Simulation summary

compound	space group	system	expt.	method	remark	result
Cs2PbZn2Se4	C2/m	-	-	M11	-	calculated lowest direct bandgap 6.833 eV
NiAs-type BaO	P63/mmc	+1.2% uniaxial strain along [1-100]	unstrained BaO (Fm-3m): refractive index 1.98 (at 589 nm, made by fusion); unstrained BaO (rock-salt, Fm-3m): electronic permittivity 3.8	r2SCAN	-	lowest optical phonon frequency at Γ (imaginary shown as negative) 78.50 cm⁻¹; mean clamped-ion dielectric constant 4.174; long-wavelength refractive index n_∞ averaged over polarisation directions 2.043
rhombohedral Ir₄Ni	#166	-	-	PET-OMat-S (machine-learned potential)	without LO-TO splitting	highest phonon wavenumber at q = 0 (without LO–TO splitting) 252 cm⁻¹
In5NAs4	R3m	-	-	r2SCAN+rVV10	-	E_form -0.16 eV/atom
rhombohedral Mo₂PdTe₃Se₃	#146	-	-	LDA	-	magnetization M 0.00 μ_B/atom
CaMg2H6	P4/mmm	+0.8% biaxial strain in the (110) plane	-	r2SCAN	-	V/N 11.9 A^3/atom
Pb3MgSe2Te2	R3m	+2% biaxial strain in the (10-10) plane	-	r2SCAN	-	lattice strain Δd/d_0 of the (101̄0) planes -1.599 %
orthorhombic Li₂GeSSe₂	#36	-	-	r2SCAN	without LO-TO splitting	highest phonon wavenumber at q = 0 (without LO–TO splitting) 353 cm⁻¹
tetragonal Ga₃BP₄	#115	+2.25% (001) biaxial strain, out-of-plane dimension fixed	-	rSCAN	-	strain-induced change in total energy 12.44 meV/atom; average in-plane stress (σ_xx + σ_yy)/2 (tensile > 0) 4.666 GPa
wurtzite GaN	-	-	thermal conductivity 2 W/(cm K), or 200 W/(m K) (single crystal, 1e+18 carriers per cm³, along c, 298 K, n-type, laser flash)	PBEsol	doubtful: two programs disagree under PBEsol	c-axis lattice thermal conductivity at 300 K 227.1 W/m·K
cubic ZnGaAl	#216	-	-	HSE06	-	V/N 18.1 A^3/atom
tetragonal NiAl₄Si	#123	-	-	PBEsol	-	bulk modulus B_0 101 GPa